Calculated properties

Formula & Case & Theory & Remark & Mean formation energy per adsorbate at 0.7 per nm², referenced to CH₄(g), NH₃(g) and H₂(g) [eV] & Mean formation energy per adsorbate at 1.4 per nm², referenced to CH₄(g), NH₃(g) and H₂(g) [eV] & Mean formation energy per adsorbate at 2.1 per nm², referenced to CH₄(g), NH₃(g) and H₂(g) [eV] & Mean formation energy per adsorbate at 2.8 per nm², referenced to CH₄(g), NH₃(g) and H₂(g) [eV] & Mean formation energy per adsorbate at 3.6 per nm², referenced to CH₄(g), NH₃(g) and H₂(g) [eV] & Mean formation energy per adsorbate at 4.3 per nm², referenced to CH₄(g), NH₃(g) and H₂(g) [eV] \\
\hline
N(CH₃)₂/θ-CuAl₂(101) (Al/Cu-terminated) & slab cell with a surface area of 1.41 nm² & r²SCAN+rVV10//rev-vdW-DF2 & not checked against measurements & 0.84 & 0.85 & 0.92 & 0.95 & 1.06 & 1.13 \\